Simulation summary

Q: What does r2SCAN+rVV10 with PBEsol's Born charges and ε∞ give for the Ruddlesden-Popper phase Ca4Zr3O10 (film orientation: (001), biaxial strain: -2%, SG: P21/c, axes: ideal RP cell, a ≤ b, T: 0 K, single domain, constant strain) (remark: not checked against measurements; the Ruddlesden-Popper cell can't hold tilts that may lower it)?
A: The average static dielectric constant is 28.4, the total (electronic + ionic) out-of-plane dielectric constant is 33.7, the static relative permittivity along the a axis is 25.8, the static dielectric tensor component εbb is 25.8 and the static εr along c is 33.7.

Q: What does r2SCAN+rVV10 give for vacancy-compensated P42/nmc ZrO2 with 6.25 cation% Al and 1.56% of the O sites empty (dopants filling adjacent cation layers in sequence, layer normal along c of the polar phase) (fully relaxed Zr30Al2O63 supercell) (remark: this method missed its lab check)?
A: The mean static dielectric constant at fixed strain is 40.3, the minimum principal static dielectric constant (clamped, constant strain) is 19.6, the intermediate principal component of the static permittivity tensor (clamped) is 47.6 and the largest principal static εr at constant strain is 53.7.